Calculated properties

crystal & system & method & remark & result \\
\hline
(305) symmetric tilt grain boundary with tilt axis [010] in C11b WSi2 & - & r²SCAN & not checked against measurements; a lower structure may exist & work of separation 3.59 J/m² \\
the Σ15 (5-12)[11-2] symmetric tilt grain boundary in bcc W & - & r²SCAN & not checked against measurements & work of separation 5.22 J/m² \\
Σ13 (320)[001] symmetric tilt grain boundary in diamond-cubic Ge & - & HSE & not checked against measurements & work of separation 1.74 J/m² \\
Σ13 (31-40)[0001] symmetric tilt grain boundary in hcp Ti & - & RPBE & not checked against measurements; a lower structure may exist; the work of separation may be too high; may not be converged; the boundary is a wide layer; the boundary was relaxed in a higher electronic state & work of separation 3.35 J/m² \\
the Σ57 (445)[1-10] symmetric tilt grain boundary in fcc Al & - & GGA-PBEsol & not checked against measurements & work of separation 1.64 J/m² \\
S at 7 atoms per nm² sandwiched between hcp Ru(0001) leads & stacking from bottom to top, close-packed rows parallel & GGA-PBEsol & the same calculation in r2SCAN missed its lab check; an idealized interface; the parted faces rebuild; a lower structure may exist & work of separation (at the weakest cut) 3.39 J/m² \\
the Σ17 (223)[1-10] symmetric tilt grain boundary in diamond-cubic Si & - & r²SCAN & not checked against measurements; a lower structure may exist; the cut leaves faces that lie above the crystal's plain ones; may depend on the cell's size & work of separation 2.72 J/m² \\
TiSi2(001)/O/TiSi2(001) sandwich structure (C54 TiSi2, 6.8 O atoms per nm²) & order: bottom to top, close-packed rows: parallel, axis convention: a < b < c & RPBE & the same calculation in r2SCAN missed its lab check; an idealized interface; the parted faces rebuild; a lower structure may exist & work of separation (at the weakest cut) 0.95 J/m² \\
(11-21)[1-100] symmetric tilt grain boundary in AlB2-type TiB2 & - & RPBE & not checked against measurements & work of separation 4.76 J/m² \\
Σ7 (321)[-111] symmetric tilt grain boundary in fluorite CoSi2 & - & RPBE & not checked against measurements; may include another fault beside the boundary; a lower structure may exist & work of separation 2.00 J/m² \\
Σ = 3 [1-10] (11-1)//(-1-15) asymmetrical tilt boundary in NaCl-type ZrN & - & r²SCAN & not checked against measurements; a lower structure may exist & work of separation 2.79 J/m² \\
the Σ3 (441)/(225)[1-10] asymmetric tilt grain boundary in rock-salt MgO & - & HSE & not checked against measurements & work of separation 3.62 J/m² \\
Σ9 (771)/(-5-57)[1-10] asymmetric tilt grain boundary in rock-salt TiN & - & GGA-PBEsol & not checked against measurements; a lower structure may exist & work of separation 3.64 J/m² \\
symmetrical tilt grain boundary (10-15)[1-210] in hcp hafnium & - & RPBE & not checked against measurements; may depend on the cell's size & work of separation 2.61 J/m² \\
the Σ3 (112)[1-10] symmetric tilt grain boundary in rock-salt HfN & - & RPBE & not checked against measurements & work of separation 2.54 J/m² \\
the Σ5 (310)[001] symmetric tilt grain boundary in rock-salt TiC & - & GGA-PBEsol & not checked against measurements & work of separation 2.67 J/m² \\